First-principles data

- ScRuAl2 in P21/m: DFT (r2SCAN) DOS at E_F 0.43 per eV per atom